First-principles data

As2O3 (P-3m1) was studied in GGA-PBE, where its heat of formation equals -0.60 eV atom⁻¹. Experimentally, As2O3 (claudetite, P21/c) has a formation enthalpy of -664 kJ/mol (298.15 K).

PNH2I4 (#1) was studied in optB86b-vdW, where its V/N equals 26.9 Å^3/atom.

Within r2SCAN+U, Mn3Fe2Ti3O12 (P1) is found to have a maximum magnetic moment on an individual atom of 4.13 μB, a saturation magnetic polarisation J_s of 0.00 T and an energy gain of the FM state over the most stable alternative spin configuration of -82.6 meV per magnetic atom.

Within r2SCAN+rVV10, LiNiRuF6 (#146) is found to have a net spin moment of 0.33 μ_B/atom.

Lu2MgPtO6 (#14) was studied in r²SCAN, where its heat of formation equals -2.74 eV atom⁻¹.

Ba2Ti2Ta3O9 (P4/mmm) was studied in r²SCAN, where its V/N equals 12.9 Å^3/atom.

GdCu2I5 (#87) was studied in r²SCAN, where its crystal density equals 5.43 g cm⁻³, its formation energy ΔE_cp relative to the most competing phases equals 73 meV per atom and its cohesive energy equals 3.11 eV atom⁻¹.

Within r²SCAN, KVH3 (#194) is found to have a maximum magnetic moment on an individual atom of 1.66 μB, a saturation magnetic polarisation J_s of 0.00 T and an energy gain of the FM state over the most stable alternative spin configuration of -342 meV per magnetic atom.